- RhCo₂RbCl₈ [No. 148]: r²SCAN+U+rVV10 average Bader charge of Rb 0.89 e, average Bader charge of Co 1.22 e, average Bader charge of Rh 1.03 e, average Bader charge of Cl -0.54 e